Relaxed structures from a DFT study of Y on Hf's site next to Y on Hf's site in HfO2 (Pca21)

They can include metastable forms and reference structures, such as a clean host or a free molecule. Learned potentials proposed many of the starting structures, and made any amorphous part.

A periodic cell (Hf46O96Y2, charge -2), relaxed in r2SCAN:
144
Lattice="-5.2462 -10.0603 5.0588 -5.2462 5.0301 -10.1176 5.2462 -5.0301 -10.1176" pbc="T T T"
Hf -0.172 -1.163 -17.691
O -1.405 -4.83 -16.427
O -1.375 0.222 -16.436
O -0.693 -2.147 -15.868
O -3.297 -2.901 -15.827
Hf -2.456 -6.201 -15.176
Hf 0.168 -3.85 -15.176
Hf -2.461 -1.156 -15.175
O -3.846 -5.242 -13.907
O -1.223 -4.831 -13.915
O -3.789 -0.235 -13.853
O -1.205 0.193 -13.913
O 0.702 -2.858 -13.354
O -4.556 -7.91 -13.346
O -1.961 -7.17 -13.339
O -4.554 -2.897 -13.339
O -1.912 -2.174 -13.336
Hf -0.172 -6.197 -12.66
Hf -2.793 -3.861 -12.653
Hf 2.455 -3.855 -12.659
Hf -2.791 -8.887 -12.646
Hf -5.412 -6.208 -12.648
Hf -0.169 -1.168 -12.65
Hf -2.792 1.17 -12.627
O -4.018 -10.252 -11.377
O -1.405 -9.856 -11.38
O -4.015 -5.234 -11.386
O 1.227 -5.229 -11.397
O -1.4 -4.823 -11.383
O 3.849 -4.824 -11.385
O -4.001 -0.212 -11.361
O -1.383 0.197 -11.383
O -3.313 -7.902 -10.816
O -5.902 -7.169 -10.804
O -0.7 -7.193 -10.835
O -3.317 -2.876 -10.826
O 1.931 -2.875 -10.821
O -5.95 -2.209 -10.805
O -0.69 -2.157 -10.821
O -3.294 2.134 -10.745
Hf -2.447 -11.227 -10.117
Hf -5.071 -8.883 -10.114
Hf 0.174 -8.886 -10.093
Hf -2.44 -6.203 -10.124
Hf 2.792 -6.19 -10.096
Hf -5.069 -3.874 -10.118
Hf 0.171 -3.863 -10.124
Hf -2.454 -1.171 -10.127
Hf -5.08 1.159 -10.121
O -3.837 -10.248 -8.852
O -3.839 -5.238 -8.857
O 1.385 -5.22 -8.87
O -1.219 -4.834 -8.864
O -3.855 -0.202 -8.85
O -1.241 0.206 -8.873
O -1.221 -9.866 -8.844
O -6.464 -4.825 -8.846
O 4.027 -4.835 -8.85
O -6.471 0.21 -8.816
O -1.939 -12.196 -8.27
O -4.548 -7.901 -8.277
O -7.159 -7.196 -8.299
O -1.926 -7.208 -8.317
O 3.307 -7.167 -8.251
O -4.56 -2.871 -8.299
O 0.694 -2.865 -8.302
O -7.18 -2.16 -8.277
O -1.939 -2.165 -8.326
O -4.573 2.168 -8.282
O 0.668 -7.925 -8.217
Hf -0.167 -11.231 -7.587
Hf -2.789 -8.889 -7.585
Hf 2.449 -8.878 -7.57
Hf -5.418 -6.2 -7.586
Hf -0.177 -6.199 -7.567
Hf -8.043 -3.861 -7.587
Hf -2.801 -3.863 -7.592
Hf 2.446 -3.863 -7.582
Hf -5.422 -1.173 -7.584
Hf -0.187 -1.158 -7.612
Hf -2.809 1.19 -7.607
O 1.294 -5.307 -6.363
O -1.477 -4.909 -6.367
O -1.406 0.285 -6.354
O -4.022 -10.265 -6.326
O 1.219 -10.268 -6.31
O -1.403 -9.871 -6.32
O -9.266 -5.227 -6.309
O -4.051 -5.211 -6.341
O -6.661 -4.84 -6.324
O -4.038 -0.175 -6.335
O -0.745 -2.042 -5.869
O -0.689 -12.226 -5.764
O -3.324 -7.911 -5.761
O -5.943 -7.19 -5.757
O -0.699 -7.214 -5.761
O -8.568 -2.873 -5.755
O -3.323 -2.86 -5.775
O 2.001 -2.825 -5.826
O -5.961 -2.164 -5.779
O -3.329 2.179 -5.766
Hf 0.17 -13.922 -5.055
Hf -2.447 -11.24 -5.061
Hf -5.073 -8.889 -5.059
Hf 0.169 -8.892 -5.053
Hf -5.079 -3.86 -5.058
Hf -2.434 -1.135 -5.096
Hf -7.702 -6.198 -5.048
Hf -2.467 -6.209 -5.03
Y 0.13 -3.829 -5.037
O -3.837 -10.257 -3.81
O -1.215 -9.885 -3.795
O -3.942 -5.31 -3.835
O -9.101 -5.231 -3.786
O -1.228 -4.987 -3.775
O -6.501 -4.809 -3.791
O -3.846 -0.168 -3.805
O -1.228 0.282 -3.812
O -1.836 -2.074 -3.36
O -1.911 -12.235 -3.25
O -4.611 -2.818 -3.3
O -4.578 -7.929 -3.203
O -1.931 -7.254 -3.222
O -7.178 -7.168 -3.214
O 0.742 -2.845 -3.069
Hf -2.801 -8.909 -2.522
Hf -5.408 -6.185 -2.528
Hf -0.162 -6.221 -2.511
Y -2.754 -3.838 -2.514
Hf -0.181 -1.145 -2.538
O -4.032 -10.251 -1.273
O -1.4 -9.879 -1.268
O -4.054 -5.265 -1.206
O -1.324 -4.902 -1.185
O -3.31 -7.906 -0.691
O -5.943 -7.172 -0.673
O -0.727 -2.176 -0.719
O -3.356 -2.844 -0.541
Hf -2.447 -11.234 -0.003
Hf -5.076 -8.875 -0.02
Hf -2.452 -6.203 0.015
O -3.849 -10.258 1.262
O -3.839 -5.229 1.296
O -4.546 -7.896 1.834
